Compound; System; Method; Remark; Result
parallel bilayer of MgBr2 midway between AbC AbC and AbC BcA stacking; site order: bottom to top, uppercase = anion; rev-vdW-DF2; "not checked against measurements; sensitive to the choice of valence shells"; "energy relative to AbC AbC stacking 11.95 meV per unit cell; interlayer spacing between the facing atomic planes 3.367 Å"
ZrSSe (Se-Zr-S from the bottom) on HfSe2 bilayer in AbC BcA stacking; bottom-up stacking notation, uppercase anions, strained into a commensurate 1×1 cell; LDA; "not checked against measurements; rough, as the gap is nearly or fully closed"; "energy relative to AbC AbC stacking 49.89 meV per unit cell; interlayer spacing between the facing atomic planes 3.061 Å; electrostatic potential step (vacuum above minus below) 31.3 mV; interlayer shear mode of rigid layers 8.2 cm-1; interlayer breathing mode of rigid layers 31.6 cm-1"
a bilayer of SnSSe (Se-Sn-S from the bottom) on HfSe2 with its upper layer shifted 1/6 of the cell's long diagonal from AbC CaB stacking; sites lettered from the bottom, anions in capitals, strained to a common lattice, AbC AbC is at 1/3; r2SCAN+rVV10; not checked against measurements; "energy relative to AbC AbC stacking 48.54 meV per unit cell; interlayer spacing between the facing atomic planes 3.517 Å; electrostatic potential step (vacuum above minus below) -253.3 mV"
parallel CaI2 homobilayer with the stacking sequence AbC BcA; site order: bottom to top, uppercase = anion; LDA; not checked against measurements; "energy relative to AbC AbC stacking 6.62 meV per unit cell; interlayer spacing between the facing atomic planes 3.305 Å; interlayer shear mode of rigid layers 12.4 cm-1; interlayer breathing mode of rigid layers 26.2 cm-1"
parallel bilayer of CdCl2 midway between AbC AbC and AbC BcA stacking; site order: bottom to top, uppercase = anion; LDA; not checked against measurements; "energy relative to AbC AbC stacking 11.27 meV per unit cell; interlayer spacing between the facing atomic planes 2.980 Å"
SnSSe (Se-Sn-S from the bottom) on SnS2 bilayer in AbC BcA stacking; bottom-up stacking notation, uppercase anions, strained into a commensurate 1×1 cell; HSE06-D3(BJ) on r2SCAN+rVV10 geometries; "not checked against measurements; sensitive to the layer spacing, which this method didn't relax"; energy relative to AbC AbC stacking 16.61 meV per unit cell
bilayer of HfSSe (Se-Hf-S from the bottom) on HfSSe (S-Hf-Se from the bottom) midway between AbC AbC and AbC BcA stacking; site order: bottom to top, uppercase = anion; LDA; not checked against measurements; "energy relative to AbC AbC stacking 38.15 meV per unit cell; interlayer spacing between the facing atomic planes 3.069 Å"